First-principles data

compound  symmetry  system  method  remark  result
Hf7TaC6N2  Cm  -  r²SCAN  -  density of states within about 0.4 eV of the Fermi level 0.200 states/eV per atom
Ga$_{3}$CuTi$_{3}$  C2/m, monoclinic  neutral titanium-on-gallium antisite (next to 1 Cu, 3 Ga and 7 Ti), 42-atom cell  HSE06  -  density of states within about 0.4 eV of the Fermi level 0.490 states/eV per atom
Nb3WV2C6  Pm  neutral Nb vacancy (site 1 of 3), 24-atom cell  r²SCAN  -  density of states within about 0.4 eV of the Fermi level 0.390 states/eV per atom
NbSi3C4  Pm  neutral F interstitial, 32-atom cell  PBEsol  -  density of states within about 0.4 eV of the Fermi level 0.205 states/eV per atom
PdTiHf  Pnma, orthorhombic  -  vdW-DF-cx  -  density of states within about 0.4 eV of the Fermi level 1.194 states/eV per atom
Co$_{3}$TaTi$_{4}$  P4/mmm, tetragonal  -  PBEsol  -  density of states within about 0.4 eV of the Fermi level 1.088 states/eV per atom
GaRuZrSc  P4mm, tetragonal  -  PBEsol  -  density of states within about 0.4 eV of the Fermi level 0.414 states/eV per atom
Ba2Ag4Bi3Sb  P-4m2  -  r²SCAN  -  density of states within about 0.4 eV of the Fermi level 0.359 states/eV per atom
D022 Pt$_{3}$V  I4/mmm, tetragonal  palladium atom occupying a platinum lattice site (site 1 of 2), 1 in 24  BEEF-vdW  -  density of states within about 0.4 eV of the Fermi level 0.935 states/eV per atom; spin polarisation near the Fermi level 24.60 %; net spin moment of the cell 4.858 μB; largest spin moment on one atom 0.733 μB
Al$_{6}$PtSr  P4/mmm, tetragonal  neutral strontium interstitial, 32-atom cell  revTPSS  -  density of states within about 0.4 eV of the Fermi level 0.285 states/eV per atom
NiV  Pnma, orthorhombic  -  HSE06  -  density of states within about 0.4 eV of the Fermi level 0.572 states/eV per atom
TaCo2Al  Fm-3m  Sb substituting for Ta, 1 in 8  r²SCAN  -  density of states within about 0.4 eV of the Fermi level 0.213 states/eV per atom; spin polarisation near the Fermi level 98.17 %; net spin moment of the cell 16 μB; largest spin moment on one atom 1.239 μB
Sn$_{8}$IrCa$_{2}$  P4/mmm, tetragonal  neutral tin vacancy (site 2 of 3), 33-atom cell  r²SCAN  -  density of states within about 0.4 eV of the Fermi level 0.407 states/eV per atom
2H-NbS$_{2}$  -  cerium atom occupying a niobium lattice site, 5.56% Ce  rVV10  doubtful: a reported test of magnetic order or of stability may not show what is said of it  density of states within about 0.4 eV of the Fermi level 0.701 states/eV per atom
V5P3N  P63/mcm  -  r²SCAN  -  density of states within about 0.4 eV of the Fermi level 0.786 states/eV per atom
NiAu7  Fm-3m  neutral Au interstitial, 32-atom cell  HSE06  doubtful: the average over energy may be far from the value at the Fermi level itself, and can even change the other way  density of states within about 0.4 eV of the Fermi level 0.274 states/eV per atom